First-principles data

## W [Im-3m], free-standing 0.67 nm thick (110) film, 3 atomic layers, with 7 F atoms/nm² adsorbed in an ordered layer on the top face, 300 K, current along [001]
RPBE on rescaled r2SCAN geometries results
remark: not checked against measurements
ballistic conductance per width G/W at -0.2 eV relative to the Fermi level: 11.0 G₀/nm
ballistic conductance per width G/W at -0.1 eV relative to the Fermi level: 9.29 G₀/nm
ballistic conductance per width G/W at +0.1 eV relative to the Fermi level: 8.44 G₀/nm
ballistic conductance per width G/W at +0.2 eV relative to the Fermi level: 9.18 G₀/nm

## cubic Mo (molybdenum) [#229], substrate-free layer, 0.67 nm thick, parallel to the (110) plane, 3 atomic layers, with 7.1 F atoms/nm² adsorbed in an ordered layer on the top face, 300 K, current along [1-1-1]
RPBE on rescaled r2SCAN geometries results
remark: not checked against measurements
G_ball/W: 8.47 G₀/nm
ballistic electrical conductance divided by cross-section area: 0.975 ×10¹⁵ S/m²
ballistic conductance per unit area relative to bulk: 0.798
ratio of electrical conductivity to that of the bulk for a common constant relaxation time: 0.538
G_bal/G_bal,clean along the same crystal direction: 0.619

## cubic RuAl (ruthenium monoaluminide) [#221], substrate-free layer, 1.9 nm thick, parallel to the (110) plane, 9 atomic layers, 300 K, current along [1-10]
RPBE on rescaled r2SCAN geometries results
remark: not checked against measurements; functionals differ widely on its moments
G_ball/W: 22.8 G₀/nm
ballistic electrical conductance divided by cross-section area: 0.920 ×10¹⁵ S/m²
ballistic conductance per unit area relative to bulk: 0.693
ratio of electrical conductivity to that of the bulk for a common constant relaxation time: 0.551

## cubic Co (cobalt metal) [#225], substrate-free layer, 1.4 nm thick, parallel to the (111) plane, 7 atomic layers, 300 K, current along [1-21]
GGA-PBEsol results
remark: not checked against measurements
ballistic conductance per width G/W at -0.2 eV relative to the Fermi level: 20.4 G₀/nm
ballistic conductance per width G/W at -0.1 eV relative to the Fermi level: 21.7 G₀/nm
ballistic conductance per width G/W at +0.1 eV relative to the Fermi level: 23.3 G₀/nm
ballistic conductance per width G/W at +0.2 eV relative to the Fermi level: 24.4 G₀/nm

## cubic Rh (elemental rhodium) [#225], substrate-free layer, 0.66 nm thick, parallel to the (111) plane, 3 atomic layers, with 8 N atoms/nm² adsorbed in an ordered layer on the top face, 300 K, current along [1-21]
PBEsol on rescaled r2SCAN geometries results
remark: not checked against measurements; functionals differ widely on its moments
ballistic conductance per width G/W at -0.2 eV relative to the Fermi level: 12.8 G₀/nm
ballistic conductance per width G/W at -0.1 eV relative to the Fermi level: 12.7 G₀/nm
ballistic conductance per width G/W at +0.1 eV relative to the Fermi level: 11.1 G₀/nm
ballistic conductance per width G/W at +0.2 eV relative to the Fermi level: 11.6 G₀/nm

## cubic CoSi2 (cobalt disilicide) [#225], substrate-free layer, 0.61 nm thick, parallel to the (111) plane, 6 atomic layers, both faces Si-terminated and cut 0.77 Å above the next Co layer, 300 K, current along [1-21]
PBEsol on rescaled r2SCAN geometries results
remark: not checked against measurements
G_ball/W: 8.16 G₀/nm
ballistic electrical conductance divided by cross-section area: 1.03 ×10¹⁵ S/m²
ballistic conductance per unit area relative to bulk: 1.26
ratio of electrical conductivity to that of the bulk for a common constant relaxation time: 1.06

## cubic IrAl [#221], substrate-free layer, 0.78 nm thick, parallel to the (111) plane, 9 atomic layers, both faces Al-terminated, 300 K, current along [10-1]
PBEsol + non-self-consistent spin-orbit coupling on rescaled r2SCAN geometries results
remark: not checked against measurements
ballistic conductance per width G/W at -0.2 eV relative to the Fermi level: 5.15 G₀/nm
ballistic conductance per width G/W at -0.1 eV relative to the Fermi level: 4.89 G₀/nm
ballistic conductance per width G/W at +0.1 eV relative to the Fermi level: 5.54 G₀/nm
ballistic conductance per width G/W at +0.2 eV relative to the Fermi level: 5.74 G₀/nm

## MoSi2 [I4/mmm], free-standing 1.81 nm thick (110) film, 8 atomic layers, with 5.6 F atoms/nm² adsorbed in an ordered layer on the top face, 300 K, current along [1-10]
RPBE on rescaled r2SCAN geometries results
remark: not checked against measurements
ballistic conductance per width G/W at -0.2 eV relative to the Fermi level: 8.25 G₀/nm
ballistic conductance per width G/W at -0.1 eV relative to the Fermi level: 6.67 G₀/nm
ballistic conductance per width G/W at +0.1 eV relative to the Fermi level: 6.04 G₀/nm
ballistic conductance per width G/W at +0.2 eV relative to the Fermi level: 6.48 G₀/nm

## Ta [Im-3m], free-standing 2.98 nm thick (100) film, 18 atomic layers, 300 K, current along [001]
PBEsol + non-self-consistent spin-orbit coupling on rescaled r2SCAN geometries results
remark: not checked against measurements
ballistic conductance per width G/W at -0.2 eV relative to the Fermi level: 63.0 G₀/nm
ballistic conductance per width G/W at -0.1 eV relative to the Fermi level: 58.7 G₀/nm
ballistic conductance per width G/W at +0.1 eV relative to the Fermi level: 48.4 G₀/nm
ballistic conductance per width G/W at +0.2 eV relative to the Fermi level: 45.4 G₀/nm

## hexagonal MoP (molybdenum monophosphide) [#187], substrate-free layer, 1.11 nm thick, parallel to the (0001) plane, 7 atomic layers, both faces Mo-terminated, with 5.5 O atoms/nm² adsorbed in an ordered layer on the top face, 300 K, current along [11-20]
PBEsol + non-self-consistent spin-orbit coupling on rescaled r2SCAN geometries results
remark: not checked against measurements
G_ball/W: 7.43 G₀/nm
ballistic electrical conductance divided by cross-section area: 0.521 ×10¹⁵ S/m²
ballistic conductance per unit area relative to bulk: 0.830
ratio of electrical conductivity to that of the bulk for a common constant relaxation time: 0.356
G_bal/G_bal,clean along the same crystal direction: 0.773

## Ru [P63/mmc], free-standing 1.07 nm thick (0001) film, 5 atomic layers, with 7.9 H atoms/nm² adsorbed in an ordered layer on the top face, 300 K, current along [11-20]
r2SCAN meta-GGA results
remark: not checked against measurements
ballistic conductance per width G/W at -0.2 eV relative to the Fermi level: 19.1 G₀/nm
ballistic conductance per width G/W at -0.1 eV relative to the Fermi level: 20.8 G₀/nm
ballistic conductance per width G/W at +0.1 eV relative to the Fermi level: 21.4 G₀/nm
ballistic conductance per width G/W at +0.2 eV relative to the Fermi level: 21.3 G₀/nm

## Ir [Fm-3m], free-standing 1.16 nm thick (100) film, 6 atomic layers, with 6.7 O atoms/nm² adsorbed in an ordered layer on the top face, 300 K, current along [011]
r2SCAN meta-GGA results
remark: not checked against measurements
ballistic conductance per width G/W at -0.2 eV relative to the Fermi level: 18.6 G₀/nm
ballistic conductance per width G/W at -0.1 eV relative to the Fermi level: 18.1 G₀/nm
ballistic conductance per width G/W at +0.1 eV relative to the Fermi level: 19.5 G₀/nm
ballistic conductance per width G/W at +0.2 eV relative to the Fermi level: 18.3 G₀/nm